When Hf$_{5}$CuSb$_{3}$ (P6$_{3}$/mcm) (r2SCAN-relaxed structure) is calculated with HSE06 + Boltzmann transport with a constant mean free path (remark: not checked against measurements), the transverse orbital magnetoresistance ratio averaged over three axes for field times mean free path of 100 T nm is 2.9 %, the transverse orbital magnetoresistance ratio averaged over three axes for field times mean free path of 1000 T nm is 56 %, the orbital Δρ/ρ (B ∥ I, three-axis average, Bℓ = 100 T nm) is 1.5 % and the orbital Δρ/ρ (B ∥ I, three-axis average, Bℓ = 1000 T nm) is 24 %.

We ran harmonic transition-state theory on r2SCAN+rVV10//rev-vdW-DF2 on the decomposition of surface-bound CH$_{2}$CHC(O)CHCCHC to surface-bound CHCHC(O)CHCCHC and hydrogen adatom on Ni(111) (remark: the same calculation in rev-vdW-DF2 missed its lab check on barriers) and found that its log10 k$_{fwd}$ (s⁻¹) at 200 °C is 3.8, its log10 k$_{fwd}$ (s⁻¹) at 300 °C is 5.4, its log10 k$_{fwd}$ (s⁻¹) at 400 °C is 6.6 and its log10 of the backward rate constant in site⁻¹ s⁻¹ at 300 °C and unit coverages is 5.6.

We ran transition-state theory with Eckart tunneling on ωB97M-V//ωB97X-D3(BJ) on the metathesis reaction MoCl$_{4}$ + SiH(CH$_{3}$)$_{3}$ → MoHCl$_{3}$ + SiCl(CH$_{3}$)$_{3}$ in the gas phase (remark: not checked against measurements) and found that its common logarithm of the limiting high-pressure reaction probability per collision at 100 °C is -14.6, its common logarithm of the limiting high-pressure reaction probability per collision at 200 °C is -12.7, its common logarithm of the limiting high-pressure reaction probability per collision at 300 °C is -11.5 and its common logarithm of the limiting high-pressure reaction probability per collision at 400 °C is -10.6.

When the reaction Ru(chd)(CO)3 → C9H7O3Ru* + H* (by C-H scission, on the surface's metal atoms; Ru(chd)(CO)3 = tricarbonyl(1,3-cyclohexadiene)ruthenium) at a full inhibitor layer of butanal (bound by butanal → C4H7O* + ½ H2; 5.6 per nm²), less one molecule per cell, on clean TiN(100) (1.78 nm² periodic slab, gas held at 10 Pa) is calculated with transition-state theory on r2SCAN+rVV10 (remark: not checked against measurements; its electronic state is in doubt; with estimated vibrations), the Arrhenius activation energy of the reaction from the adsorbed state at 250 °C is 2.05 eV, the log10 A (s⁻¹), reaction from the adsorbed state, 250 °C is 12.3, the log10 of the rate constant from the adsorbed state in s⁻¹ at 250 °C is -7.5 and the log10 of the fraction of impinging molecules that react at 250 °C is -20.5.

When interstitial H near the interface of nitrided SiO2 on 4H-SiC(11-20) (depth of 1.5 Å in amorphous SiO$_{2}$ from interface 2, 1 N neighbor(s) in charge state +1, 1 Si neighbor(s) in charge state -1) is calculated with HISS (remark: one site in one model; shallow levels aren't counted; its depth differs with its charge), the q(E$_{F}$ = E$_{VBM}$), 4H-SiC is 1 e and the defect charge state with the Fermi level at the conduction band edge of 4H-SiC is -1 e.

When a Ta monomer on Ru(0001) (unreacted with the surface) is calculated with r2SCAN+rVV10 (remark: this method missed its lab check), the atomic binding energy to the surface, referenced to the atom in vacuum (positive if bound) is 8.05 eV.

When gaseous COI2⁺ (doublet, cation of: diiodooxocarbon) is calculated with ωB97X-D3(BJ), the harm. freq. (mode 1/6, ascending) is 143 cm⁻¹, the harm. freq. (mode 2/6, ascending) is 253 cm⁻¹, the harm. freq. (mode 3/6, ascending) is 396 cm⁻¹, the harm. freq. (mode 4/6, ascending) is 428 cm⁻¹, the harm. freq. (mode 5/6, ascending) is 481 cm⁻¹ and the harm. freq. (mode 6/6, ascending) is 2022 cm⁻¹.

We ran r2SCAN ΔSCF on r2SCAN+rVV10 geometries on an N atom (in C6H16NSi; bonded to 2 C and Si, and to Al of the surface) of reacted SiH3(NiPr2) (split into C6H16NSi (on Al and O) and H (on Al)) on pristine α-Al$_{2}$O$_{3}$(0001) (0.73 nm⁻² coverage) (remark: its lab check passed, but had no case like this; other products may be lower) and found that its N 1s BE (vs. E$_{vac}$ of the adsorbate-free surface, one-point calibration to experiment) is 404.56 eV.

We ran transition-state theory on ωB97M-V//r2SCAN+rVV10 on the etch step (*Ge)(*GeH)(*Si)SiH + H2O(g) → (*Ge)(*Si)SiH(OH) + *GeH2 (H2O breaking the Si-Ge dimer bond) on Si$_{0.5}$Ge$_{0.5}$(100)-(2×1) with one H per dimer atom (site with one Si atom initially bonded to one H (1.49 Å), one Si (2.36 Å) and two Ge (2.40, 2.45 Å), 1.22 nm² surface cell) (remark: r2SCAN+rVV10 missed its lab check on barriers; one random arrangement of the alloy) and found that its log10 r (r in s⁻¹ per free site) from the gas phase at 1 Torr, 25 °C is -15.8, its log10 r (r in s⁻¹ per free site) from the gas phase at 1 Torr, 250 °C is -7.8, its log10 r (r in s⁻¹ per free site) from the gas phase at 1 Torr, 600 °C is -3.5, its lg(k/s⁻¹) at 25 °C, reactant already adsorbed is -9.4 and its lg(k/s⁻¹) at 250 °C, reactant already adsorbed is -0.6.

When the elementary step CHC(C)O* → CCO* + CH* on Rh(211) at an O precoverage of 16.9 nm⁻² (in-plane cell area 1.07 nm²) is calculated with optB88-vdW//rev-vdW-DF2 (remark: the same calculation in rev-vdW-DF2 missed its lab check on clean surfaces' barriers; the surface itself rearranges; an adsorbed state may be short-lived; the layer rearranges into a lower form than its reference; the layer has a lower arrangement that the search missed; the layer rearranges into a higher form than its reference, and a lower one may exist; may include a further rebuilding of the surface; the layer is metastable), the reverse barrier referenced to the products adsorbed separately is 1.23 eV.

We ran PBEsol on layered hexagonal (held flat) Al0.75Sc0.25N with Ga on 16.7% of the cation sites (clamped to the wurtzite phase's (0001) plane at +2% biaxial strain, one quasi-random Al28Sc12Ga8N48 cell) (remark: the same calculation in HSE06 missed its lab check) and found that its calculated VBM–CBM gap (counting any defect levels) is 1.79 eV.

When the gas-phase reaction AlH2(iPr-amd) → AlH(CH3CH(CH3)NC(CH2)NCH(CH3)CH3) + H2 (iPr-amd: N,N'-diisopropylacetamidinate) is calculated with PBE0-D3(BJ), the magnitude of the imaginary frequency at the transition state is 560 cm⁻¹, the C-H bond length in the transition state (breaking bond) is 1.692 Å, the Al-H bond length in the transition state (breaking bond) is 1.963 Å and the H–H distance of the newly forming bond in the transition structure is 0.931 Å.

When the reaction SiF* + H* → HF* + Si* on Mo(321) is calculated with r2SCAN+rVV10//rev-vdW-DF2 (remark: not checked against measurements), the ΔE$_{r}$ (each adsorbed species calculated separately) is 1.52 eV.

We ran r2SCAN on the N$_{O}$–H$_{i}$ center in m-ZrO$_{2}$ (charge 0, on the O site with 3 Zr at 2.05 to 2.16 Å, atom: O with 4 Zr at 2.13 to 2.28 Å and 1 N at 2.60 Å, 2.6 Å from the defect) and found that its net Bader charge on O in the ground state is -1.36 e and its Bader charge difference Δq of O (defective minus pristine crystal) is 0.00 e.

We ran r2SCAN on Pb$_{Ge}$ in diamond-cubic Ge (Fd-3m) and found that its Q$_{Bader}$(Pb), q = 0 is 0.10 e.

We ran r2SCAN + T-matrix and Boltzmann transport on Nb on In's site in zinc-blende InP (F-43m) (charge +2, no free-carrier scattering, 1e20 defects/cm³) (remark: this method missed its lab check on dopants that give free carriers; the defect's scattering is probably a little low) and found that its average inverse relaxation time for phonon-defect scattering at 0.5 THz (force-constant change ΔK only) is 0.063 ns⁻¹, its average inverse relaxation time for phonon-defect scattering at 1 THz (force-constant change ΔK only) is 1.8 ns⁻¹, its average inverse relaxation time for phonon-defect scattering at 1.5 THz (force-constant change ΔK only) is 21 ns⁻¹, its average inverse relaxation time for phonon-defect scattering at 2 THz (force-constant change ΔK only) is 52 ns⁻¹ and its average inverse relaxation time for phonon-defect scattering at 3 THz (force-constant change ΔK only) is 64 ns⁻¹.

When an O atom (bonded to 1 In and 2 Ga; 3.51 Å from the defect) at an O vacancy (charge +2; the missing O was bonded to 2 In and 2 Ga; nearest metals In at 2.3 Å, Ga at 2.5 Å, In at 2.6 Å, Ga at 3.0 Å and Ga at 3.3 Å) in amorphous InGaZnO4 of low density (5.53 g/cm³) is calculated with LAK on r2SCAN geometries (remark: such values missed their lab check; a learned potential made the glass), the ¹⁷O quadrupole coupling constant (C_Q) is 5.15 MHz.

When WZ Al$_{0.67}$Sc$_{0.33}$N(0001) between (0001)-oriented ruthenium plates with no voltage across them (8 cation layers thick, ordered alloy with zigzag minority-cation chains, hcp Ru strained to match the film, single domain, abrupt interfaces) is calculated with PBEsol with a finer k-mesh on r2SCAN+rVV10 geometries (remark: the same calculation in r2SCAN+rVV10 missed its lab check; includes any change in the interface's bonding), the ferroelectric modulation of the electron barrier height (polarisation away from minus towards the electrode) is -0.27 eV.

When an In atom (with a share of the trapped electrons; neighbours O at 2.13, 2.14 and 2.25 Å; nearest metal In at 2.82 Å; 4.56 Å from the defect) at interstitial H (charge -1; as a hydroxyl; nearest metals Zn at 2.4 Å, Ga at 2.5 Å, In at 2.7 Å, In at 2.7 Å and In at 2.7 Å) in a-InGaZnO (In:Ga:Zn = 2:1:3) is calculated with r2SCAN (remark: not checked against measurements; a learned potential made the glass; metals trap two of the electrons, and in HSE06 such forms are almost never as stable as charge +1; includes a lasting rearrangement of the glass; without the cell's charged background, about 0.2 eV higher per unit of positive charge; with the core hole its sign may differ), the initial-state In 1s core-level shift (CLS) from the mean In binding energy in the defect-free film is 0.70 eV and the change in the atom's initial-state In 1s binding energy on introducing the defect is 0.62 eV.

We ran LAK on r2SCAN geometries on an In atom (neighbours O at 2.09, 2.12, 2.18, 2.19 and 2.26 Å; nearest metal Ga at 3.09 Å; 4.0 Å from the defect) at an O vacancy (charge +1; the missing O was bonded to 1 In, 2 Ga and 1 Zn; nearest metals Ga at 1.8 Å, Ga at 2.3 Å, In at 2.3 Å, Zn at 2.8 Å and Ga at 3.4 Å) in amorphous In-Ga-Zn oxide (In:Ga:Zn = 2:3:1) (remark: a learned potential made the glass; this form is never the stable one in HSE06) and found that its local s spin magnetization inside the PAW sphere is 0.001 electrons, its p contribution to the atom's net spin in its projector augmented-wave (PAW) sphere is -0.001 electrons and its d-projected spin population within the atomic PAW sphere is 0.000 electrons.

When indium-doped wurtzite AlN (50% of cation sites) (cell relaxed to zero stress, single Al$_{24}$In$_{24}$N$_{48}$ SQS, all units switched together via the layered hexagonal phase) is calculated with HSE06 on r2SCAN+rVV10 geometries (remark: not checked against measurements), the ΔE$_{sw}$ (switching barrier) is 345.1 meV per formula unit.

When Zn/Zr co-doped rocksalt GaN with 12.5% Zn and 12.5% Zr on the cation sites (0 GPa, Ga$_{36}$Zn$_{6}$Zr$_{6}$N$_{48}$ quasirandom supercell, single configuration) is calculated with r2SCAN+rVV10, the average QTAIM atomic charge of Ga is 1.73 e, the average QTAIM atomic charge of Zr is 2.39 e, the average QTAIM atomic charge of Zn is 1.19 e and the average QTAIM atomic charge of N is -1.74 e.

When tetrakis(dimethylamido)hafnium adsorbed on a full inhibitor layer of trichloro(propyl)silane (bound by Si(nPr)Cl3 + H* → SiC3H7Cl2* + HCl; 2.5 per nm²) on amorphous HfO$_{2}$ surface with an OH density of 6.7 nm⁻² (A = 1.19 nm² per cell) is calculated with transition-state theory on ωB97M-V//r2SCAN+rVV10 (remark: not checked against measurements; one patch of a glass that a learned potential made; with estimated vibrations), the activation energy of non-dissociative desorption at 250 °C (Arrhenius) is 0.95 eV, the 150 °C rate constant for desorption as the intact molecule, as log10(k/s⁻¹) is 7.8, the 250 °C rate constant for desorption as the intact molecule, as log10(k/s⁻¹) is 9.9 and the 350 °C rate constant for desorption as the intact molecule, as log10(k/s⁻¹) is 11.4.

When the intrinsic I$_{2}$ fault on the (0001) plane in Zr (P6$_{3}$/mmc) (3% out-of-plane compression, with work against the resulting constant stress counted in the energy) is calculated with r2SCAN (remark: rough), the dilatation normal to the fault plane is 0.03 Å.